r2SCAN ΔSCF gives a hydroxyl's O at an O vacancy holding two H (charge +2) in amorphous 4:1:1 indium-gallium-zinc oxide (remark: a learned potential made the glass; some sites aren't minima in HSE06; some sites include a lasting rearrangement of the glass) a dispersion (1 s.d.) of oxygen 1s core-level shifts among 7 sites of 0.33 eV.